{"formula": "Li2ZnCl4", "sg": "Fd-3m", "xc": "r2SCAN", "K0 [GPa]": 36}
{"formula": "CoMgO12P4", "sg": "C2/c", "xc": "r2SCAN+U", "K0 [GPa]": 69}